Simulation summary

Within r²SCAN+rVV10, Zr dopant on the Hf site at the 180° (100) domain wall in orthorhombic Pca2_1 Hf0.5Zr0.5O2 (tetragonal distortion pattern retained, polar layers in registry, alternating (001) cation planes, q = 0, defect at fractional coordinates (0, 0, 0) of the nonpolar parent, 51 Å² of wall per defect) is found to have a shortest bond length of Zr at its most favorable position at the domain wall of 2.04 Å, a net atomic charge of Zr from Bader analysis, most stable site at the DW of 2.69 e, a d_min(Zr) in the preferred domain of 2.03 Å and an AIM charge of Zr (Bader partitioning) in the domain of lowest energy of 2.69 e.
Zr dopant on the Hf site at the 180° (010) domain wall in orthorhombic Pca2_1 HfO2 (with the tetragonal pattern kept and the polar layers in register, at +1% biaxial strain across the polar axis, charge 0, defect at (0, 0, 0) of the non-polar parent's cell, one defect per 53 Å² of wall) was studied in r²SCAN+rVV10, where its shortest bond length of Zr at its most favorable position at the domain wall equals 2.04 Å, its net atomic charge of Zr from Bader analysis, most stable site at the DW equals 2.69 e, its d_min(Zr) in the preferred domain equals 2.04 Å and its AIM charge of Zr (Bader partitioning) in the domain of lowest energy equals 2.70 e.
Within r²SCAN+rVV10, Zr_Al substitutional defect at the 180° DW on (11-20) in wz-AlN (armchair-type inversion boundary, defect charge +1, wall area per defect 107 Å²) is found to have a shortest bond length of Zr at its most favorable position at the domain wall of 2.01 Å, a net atomic charge of Zr from Bader analysis, most stable site at the DW of 2.32 e, a d_min(Zr) in the preferred domain of 2.04 Å and an AIM charge of Zr (Bader partitioning) in the domain of lowest energy of 2.31 e.